DFT results

According to r²SCAN, the ZnMoF6 (11-20) surface (R-3) (10.4 Å thick layer) has a net magnetic moment μ of 0.25 μ_B/atom.
At the optPBE-vdW level, Zn substituting for Si (site 3 of 3) in Y2Ir3Si5 (C2/c) (1 in 20) (remark: doubtful: it includes the strain energy of another functional's geometry) shows a substitution energy of 0.89 eV.
According to GGA-PBEsol, Ga substituting for Si in a sheet of SiS2 (6.25% Ga) has a WF of 6.23 eV.
According to SCAN+rVV10, the WIr2Al (110) surface (P4/mmm) (4.0 Å thick layer) has a density of states N(E) averaged over approximately E_F ± 0.2 eV of 0.781 states/eV per atom.